First-principles data

HSE predicts that a neutral vacancy on the C sublattice in Ba2IrAgC [P4/mmm] (simulation box of 30 atoms) has a density of states within about 0.4 eV of the Fermi level of 0.411 states/eV per atom.
r²SCAN predicts that Ca6MoO8 [I4/mmm] has a density of states within about 0.4 eV of the Fermi level of 0.256 states/eV per atom, a spin polarisation near the Fermi level of 100 % and a largest spin moment on one atom of 1.586 μB.